DFT results

formula, space group, method, remark, ΔH_f [eV atom⁻¹]
SrCaZr2O6, P4/mmm, WC, doubtful: it includes the strain energy of another functional's geometry, -3.4